Calculated properties

## Al(C2H5)2Cp adsorbed on Al/Ir-terminated IrAl(110)
rev-vdW-DF2 results
nearest surface Ir distance from adsorbate Al: 2.48 angstrom
shortest bond between an Al atom of the adsorbate and an Al atom of the surface: 2.59 angstrom
nearest surface Ir distance from adsorbate C: 2.21 angstrom
nearest surface Al distance from adsorbate C: 2.31 angstrom
d_max(Al-C) within the adsorbate: 2.41 angstrom
maximum C-C bond length within the adsorbate: 1.54 angstrom